DFT results

With GGA-PBEsol, we obtain for a F-for-Se substitution in Se1 Zn1 (q = +1, with off-site relaxation of the fluorine atom) (remark: rough, as a distortion around the defect is nearly unstable) an on-site IFC of F (softest axis) of 1.2 eV/Å², an intermediate principal value of the onsite force-constant tensor Φ_ii of the fluorine atom of 3.0 eV/Å² and a F self-force constant along the stiffest principal axis of 7.4 eV/Å².